Calculated properties

compound	space group	system	functional	remark	result
In2BP3	I-4m2, no. 119	substitutional iron impurity at the indium site, 1 in 10	DFT (PBEsol)	doubtful	net spin moment of the cell 1 μB
tetragonal SrHfO3	-	substitutional iridium impurity at the strontium site, 1 in 6	r2SCAN meta-GGA	-	net spin moment of the cell 3.001 μB; largest spin moment on one atom 2.430 μB